Simulation summary

With r²SCAN, we obtain for the neutral point defect Sn_Pt in Hf6PtSn (space group Pm-3) (32-atom cell) a density of states within about 0.4 eV of the Fermi level of 0.777 states/eV per atom.
Calculations on a neutral He interstitial in PdAg2GaF6 (space group P-1) (30-atom cell) with r²SCAN (remark: doubtful: the average over energy may be far from the value at the Fermi level itself, and can even change the other way) yield a density of states within about 0.4 eV of the Fermi level of 0.263 states/eV per atom.
With r2SCAN+SOC, we obtain for MnAl (space group Pm-3m) a density of states within about 0.4 eV of the Fermi level of 0.514 states/eV per atom, a largest spin moment on one atom of 3.285 μB and a largest orbital moment on one atom, in size of 0.012 μB. In the lab, MnAl (τ, P4/mmm) shows an ordered moment of 1.94 μB (for Mn).
With HSE06, we obtain for Ta2W5 (space group R-3m) a density of states within about 0.4 eV of the Fermi level of 0.334 states/eV per atom.
Calculations on the point defect Sc_V in MoVSe2Te2 (space group P3m1) (1 in 4) with r²SCAN yield a density of states within about 0.4 eV of the Fermi level of 0.351 states/eV per atom, a spin polarisation near the Fermi level of 30.43 %, a net spin moment of the cell of 4.223 μB and a largest spin moment on one atom of 1.458 μB.
With r2SCAN-L, we obtain for the neutral point defect N_i in Pt3Ag4 (space group R3) (28-atom cell) a density of states within about 0.4 eV of the Fermi level of 0.496 states/eV per atom.
With vdW-DF-cx, we obtain for L12 Pt3Sn (space group Pm-3m) a density of states within about 0.4 eV of the Fermi level of 0.341 states/eV per atom.
Calculations on Mg8ScPt6 (space group R-3) with MS-B86bl yield a density of states within about 0.4 eV of the Fermi level of 0.384 states/eV per atom.
With BLYP, we obtain for Hf6NO (space group P-31c) a density of states within about 0.4 eV of the Fermi level of 0.580 states/eV per atom.
Calculations on Sc2CuSe4 (space group I4_1/amd) with r²SCAN yield a density of states within about 0.4 eV of the Fermi level of 0.497 states/eV per atom.
Calculations on the point defect Cu_Fe (site 2 of 2) in MnFe4Ni15 (space group P4/mmm) (25% Cu) with TASK yield a density of states within about 0.4 eV of the Fermi level of 0.660 states/eV per atom, a spin polarisation near the Fermi level of -58.71 %, a net spin moment of the cell of 23.04 μB and a largest spin moment on one atom of 3.817 μB.
With HSE06, we obtain for the point defect Au_Al in Ta2AlC MAX phase (1 in 8) a density of states within about 0.4 eV of the Fermi level of 0.291 states/eV per atom.
Calculations on the neutral point defect B_i in Y8PtSe3S4 (space group R-3m) (32-atom cell) with r²SCAN yield a density of states within about 0.4 eV of the Fermi level of 0.422 states/eV per atom.
With r²SCAN, we obtain for the point defect W_Nb (5-fold site) in γ-Nb4N3 (space group I4/mmm) (1 in 20) a density of states within about 0.4 eV of the Fermi level of 0.368 states/eV per atom.
Calculations on the point defect Sn_In (8-fold site) in InAlAs2 (space group Amm2) (1 in 12) with MS-PBEl yield a density of states within about 0.4 eV of the Fermi level of 0.335 states/eV per atom.
With optPBE-vdW, we obtain for the point defect Si_Ga (8-fold site) in MgNi4Ga3 (space group R-3m) (1 in 12) a density of states within about 0.4 eV of the Fermi level of 0.472 states/eV per atom.
With HSE06, we obtain for a neutral Au-on-Ag antisite (site 1 of 7) in AuAg12Sn3 (space group Amm2) (32-atom cell) a density of states within about 0.4 eV of the Fermi level of 0.250 states/eV per atom.
Calculations on the point defect Nb_Sc in YScPt2 (space group Fm-3m) (1 in 8) with GGA-PBEsol yield a density of states within about 0.4 eV of the Fermi level of 0.661 states/eV per atom.
With r2SCAN+D3(BJ)-ATM, we obtain for the neutral point defect Mo_W (14-fold site) in TaW2Mo (space group P4mm) (32-atom cell) a density of states within about 0.4 eV of the Fermi level of 0.417 states/eV per atom.
Calculations on La2PSe (space group C2/c) with r²SCAN yield a density of states within about 0.4 eV of the Fermi level of 0.397 states/eV per atom.
Calculations on CaTi2O4 (space group Cmcm) with optB88-vdW yield a density of states within about 0.4 eV of the Fermi level of 0.446 states/eV per atom.
With r2SCAN+SOC, we obtain for the point defect C_B in Ca2IrB (space group R3m) (1 in 13) a density of states within about 0.4 eV of the Fermi level of 0.566 states/eV per atom.
With r²SCAN, we obtain for a neutral La vacancy in La2Au3AgAl4 (space group P-4m2) (30-atom cell) a density of states within about 0.4 eV of the Fermi level of 0.494 states/eV per atom.
Calculations on the point defect Si_Al (next to 3 Al, 3 Co, 3 Cu and 2 Ir) in IrCo2Cu2Al5 (space group C2/m) (1 in 15) with SG4 yield a density of states within about 0.4 eV of the Fermi level of 0.447 states/eV per atom.
Calculations on RhPd7 (space group Fm-3m) with MVS yield a density of states within about 0.4 eV of the Fermi level of 1.735 states/eV per atom.
Calculations on Se substituting for Te (site 3 of 3) in SnPt3S5Te3 (space group P1) (1 in 6) with HSEsol yield a density of states within about 0.4 eV of the Fermi level of 0.084 states/eV per atom.
With HSE06, we obtain for the point defect Mn_Fe in Zr3Fe (space group Cmcm) (1 in 6) a density of states within about 0.4 eV of the Fermi level of 0.882 states/eV per atom.
With HISS, we obtain for Pd8AuIn2 (space group Immm) a density of states within about 0.4 eV of the Fermi level of 0.259 states/eV per atom.
Calculations on CaAg2Ga2 (space group P4/nmm) with LDA yield a density of states within about 0.4 eV of the Fermi level of 0.445 states/eV per atom.
With GGA-PBEsol, we obtain for the neutral point defect Al_Eu in EuAl2Ge2 (space group P-3m1) (30-atom cell) a density of states within about 0.4 eV of the Fermi level of 1.211 states/eV per atom, a spin polarisation near the Fermi level of 85.23 %, a net spin moment of the cell of 34.3 μB and a largest spin moment on one atom of 6.760 μB.
Calculations on the point defect Zr_Sc (next to 1 Co and 7 Ir) in Sc3Ir2Co (space group P-3m1) (16.7% Zr) with HSE06 yield a density of states within about 0.4 eV of the Fermi level of 0.249 states/eV per atom, a net spin moment of the cell of 1.534 μB and a largest spin moment on one atom of 1.664 μB.
Calculations on Hg substituting for Zn in Sr4Zn2AlSi5 (space group P-6m2) (1 in 6) with GGA-PBEsol (remark: doubtful: the cells may differ in a second way, such as a distortion that only some of them made, so their differences needn't come from the stated change) yield a density of states within about 0.4 eV of the Fermi level of 0.397 states/eV per atom.